Calculated properties

According to DFT-PBE, Hf6CO [P312] (remark: doubtful: it includes the strain energy of another functional's geometry) has an energy of formation of -0.91 eV per atom.

At the DFT-PBE level, K2BrI [P4/mmm] ([100], [001] shear strain component = +2.25%) shows a lowest optical phonon at the zone centre (negative if imaginary) of 26.18 cm⁻¹ and a mean electronic relative permittivity of 3.026.

At the DFT-PBE level, Al8CuRh2Ta [Cmmm] shows a density of 5.104 g/cm³, a mean distance to the nearest neighbour of 2.590 Å, a lattice constant a of 5.554 Å, a lattice constant b of 8.888 Å, a lattice constant c of 8.779 Å and a mean distance from the Ta site to its 10 nearest neighbours of 2.658 Å.

At the PET-MAD-S 1.6 (machine-learned potential) level, NbCu [P4/nmm] shows a volume of 15.2 Å³ per atom.

According to PBE+U, V2CdO5 [Pmmn] has a volume of 13.3 Å³ per atom.

According to DFT-PBE, MoW3O12 [P4] has a mean electron mass of 0.23 electron masses.

At the DFT-PBEsol level, NbFePb2O6 [P4/mmm] shows a density of 8.852 g/cm³, a mean distance to the nearest neighbour of 2.105 Å, a lattice constant a of 3.951 Å, a lattice constant c of 7.920 Å and a mean distance from the Pb site to its 12 nearest neighbours of 2.804 Å. When PbNb0.5Fe0.5O3 (alloy, rhombohedral perovskite, R3m) is measured, the density is 8.47 g/cm³ (ceramic, 298 K, X-ray density, X-ray diffraction).

At the DFT-PBEsol level, TaZrSi4 [Amm2] shows a density of 6.884 g/cm³, a mean distance to the nearest neighbour of 2.542 Å, a lattice constant a of 3.628 Å, a lattice constant b of 3.612 Å, a lattice constant c of 14.16 Å and a mean distance from the Zr site to its 10 nearest neighbours of 2.771 Å.

At the PET-MAD-S 1.6+D3(BJ) (machine-learned potential) level, AlBN2 [P-6m2] (at a pressure of 2 GPa) shows a volume of 11.9 Å³ per atom.

According to r²SCAN+SOC, Hg2ZnTe3 [C2] (+1% uniaxial strain along [100], other dimensions held) has a mean electron mass of 0.24 electron masses.

At the RPBE+D3 level, tetragonal BiOBr [P4/nmm] shows a shear modulus (Hill average) of 22.35 GPa, a Young's modulus (Hill average) of 56.12 GPa, an elastic constant C11 of 107.1 GPa, an elastic constant C12 of 50.52 GPa and an elastic constant C13 of 20.67 GPa.

At the LDA (VWN) level, Ru [I4/mmm] shows a computed band gap of 0.00 eV. Measurements on Ru (phase not stated) find a band gap of 0 eV (a metal, no gap).